First-principles data

crystal  case  method  remark  result
amorphous In-Ga oxide (In:Ga = 1:5)  Ga atom (bonded to 4 O; 3.97 Å from the defect) at an O vacancy (charge +2; the missing O was bonded to 3 Ga; nearest metals Ga at 1.4 Å, Ga at 2.2 Å, Ga at 2.4 Å, Ga at 3.4 Å and Ga at 3.5 Å)  LAK on r²SCAN geometries  such values missed their lab check; a learned potential made the glass; the structure isn't a minimum in HSE06; includes a lasting rearrangement of the glass; the sign means little, as η is near 1  ⁷¹Ga C_Q -15.8 MHz
amorphous gallium zinc oxide with an atomic Ga:Zn ratio of 5:1  Ga atom (bonded to 4 O; 2.94 Å from the defect) at an O vacancy (charge +2; the missing O was bonded to 3 Ga; nearest metals Ga at 2.2 Å, Ga at 2.3 Å, Ga at 2.4 Å, Ga at 2.9 Å and Ga at 3.3 Å)  LAK on r²SCAN geometries  such values missed their lab check; a learned potential made the glass  ⁷¹Ga C_Q 14.5 MHz
amorphous indium gallium oxide with an atomic In:Ga ratio of 1:1  Ga atom (bonded to 5 O; 3.72 Å from the defect) at an O vacancy holding two H (charge +2; as one H on metal and a hydroxyl; the missing O was bonded to 2 In and 2 Ga; nearest metals Ga at 2.0 Å, In at 2.3 Å, Ga at 2.3 Å, In at 3.0 Å and In at 3.3 Å)  HSE06 on r²SCAN geometries  such values missed their lab check; a learned potential made the glass; the sign means little, as η is near 1  ⁷¹Ga C_Q -7.0 MHz
Ga2O3 in the amorphous phase  Ga atom (bonded to 5 O; 3.83 Å from the defect) at interstitial H (charge -1; as H on metal; nearest metals Ga at 1.6 Å, Ga at 2.8 Å, Ga at 2.9 Å, Ga at 3.0 Å and Ga at 3.2 Å)  LAK on r²SCAN geometries  such values missed their lab check; a learned potential made the glass; usually not the lowest form at this charge  ⁷¹Ga C_Q 21.5 MHz
InGaZnO4 in the amorphous phase  Ga atom (bonded to 4 O; to 5 O without the defect; 3.47 Å from the defect) at an O vacancy holding one H (charge -1; as H on metal; the missing O was bonded to 3 In and 1 Zn; nearest metals In at 2.1 Å, In at 2.1 Å, In at 2.4 Å, Zn at 2.4 Å and Zn at 3.0 Å)  LAK on r²SCAN geometries  such values missed their lab check; a learned potential made the glass; it may ionize in a larger cell; metals trap two of the electrons, and in HSE06 such forms are almost never as stable as charge +1  ⁷¹Ga C_Q -24.8 MHz
amorphous Ga-Zn oxide (Ga:Zn = 2:1)  Ga atom (bonded to 4 O; 3.34 Å from the defect) at an O vacancy with two H 3.4 and 5.8 Å away (charge +2; as one H on metal and a hydroxyl; the missing O was bonded to 2 Ga and 1 Zn; the metals nearest to the vacant site are Ga at 1.7 Å, Ga at 2.0 Å, Zn at 2.2 Å, Ga at 3.3 Å and Zn at 3.4 Å)  r2SCAN meta-GGA  such values missed their lab check; a learned potential made the glass; includes a lasting rearrangement of the glass; the sign means little, as η is near 1  ⁷¹Ga C_Q 17.3 MHz; asymmetry parameter η of the electric field gradient tensor 0.94
non-crystalline In–Ga–Zn oxide with [In]:[Ga]:[Zn] = 1:4:1  Ga atom (bonded to 4 O; 2.63 Å from the defect) at interstitial H (charge +1; as a hydroxyl; nearest metals Ga at 2.3 Å, Ga at 2.6 Å, In at 2.7 Å, Zn at 3.0 Å and Ga at 3.2 Å)  r2SCAN meta-GGA  such values missed their lab check; a learned potential made the glass  ⁷¹Ga C_Q -25.5 MHz; asymmetry parameter η of the electric field gradient tensor 0.79
non-crystalline In–Ga–Zn oxide with [In]:[Ga]:[Zn] = 2:3:1  Ga atom (bonded to 4 O; 3.29 Å from the defect) at interstitial H (charge -1; as H on metal; nearest metals In at 1.7 Å, Zn at 2.7 Å, Zn at 2.9 Å, Ga at 3.3 Å and Ga at 3.8 Å)  LAK on r²SCAN geometries  such values missed their lab check; a learned potential made the glass; usually not the lowest form at this charge; includes a lasting rearrangement of the glass  ⁷¹Ga C_Q 8.6 MHz
amorphous Ga-Zn oxide (Ga:Zn = 1:1)  Ga atom (bonded to 4 O; 3.97 Å from the defect) at interstitial H (charge -1; as H on metal; nearest metals Zn at 1.6 Å, Zn at 1.8 Å, Ga at 2.8 Å, Zn at 2.9 Å and Zn at 2.9 Å)  HSE06 on r²SCAN geometries  such values missed their lab check; a learned potential made the glass; usually not the lowest form at this charge; the sign means little, as η is near 1  ⁷¹Ga C_Q -22.3 MHz
amorphous indium gallium oxide with an atomic In:Ga ratio of 1:2  Ga atom (bonded to 4 O; 3.67 Å from the defect) at interstitial H (charge -1; as H on metal; nearest metals Ga at 1.6 Å, In at 2.5 Å, Ga at 2.7 Å, Ga at 2.8 Å and In at 3.5 Å)  r2SCAN meta-GGA  such values missed their lab check; a learned potential made the glass; usually not the lowest form at this charge; includes a lasting rearrangement of the glass  ⁷¹Ga C_Q 13.1 MHz; asymmetry parameter η of the electric field gradient tensor 0.64
amorphous indium gallium oxide with an atomic In:Ga ratio of 2:1  Ga atom (bonded to 5 O; 2.37 Å from the defect) at an O vacancy holding two H (charge +2; as one H on metal and a hydroxyl; the missing O was bonded to 1 In and 2 Ga; nearest metals Ga at 1.8 Å, Ga at 2.0 Å, In at 2.6 Å, In at 3.3 Å and In at 3.3 Å)  LAK on r²SCAN geometries  such values missed their lab check; a learned potential made the glass; includes a lasting rearrangement of the glass  ⁷¹Ga C_Q -20.6 MHz
amorphous In-Ga-Zn oxide (In:Ga:Zn = 1:1:2)  Ga atom (bonded to 4 O; 2.84 Å from the defect) at an O vacancy with one H 4.3 Å away (charge -1; as H on metal; the missing O was bonded to 2 In and 2 Zn; the metals nearest to the vacant site are In at 1.7 Å, Zn at 1.9 Å, Zn at 2.0 Å, Zn at 2.6 Å and Zn at 3.3 Å)  LAK on r²SCAN geometries  such values missed their lab check; a learned potential made the glass; it may ionize in a larger cell; metals trap two of the electrons, and in HSE06 such forms are almost never as stable as charge +1; includes a lasting rearrangement of the glass  ⁷¹Ga C_Q -21.1 MHz
non-crystalline In–Ga–Zn oxide with [In]:[Ga]:[Zn] = 3:2:1  Ga atom (bonded to 5 O; 3.31 Å from the defect) at interstitial H (charge -1; as H on metal; nearest metals In at 1.8 Å, Ga at 2.4 Å, Ga at 2.9 Å, In at 2.9 Å and Zn at 3.0 Å)  HSE06 on r²SCAN geometries  such values missed their lab check; a learned potential made the glass; usually not the lowest form at this charge  ⁷¹Ga C_Q -29.4 MHz
non-crystalline In–Ga–Zn oxide with [In]:[Ga]:[Zn] = 1:3:6  Ga atom (bonded to 4 O; 3.98 Å from the defect) at an O vacancy holding one H (charge +1; as H on metal; the missing O was bonded to 1 Ga and 3 Zn; nearest metals Zn at 1.6 Å, Ga at 2.3 Å, Zn at 2.5 Å, Ga at 3.0 Å and Zn at 3.2 Å)  LAK on r²SCAN geometries  such values missed their lab check; a learned potential made the glass  ⁷¹Ga C_Q -12.1 MHz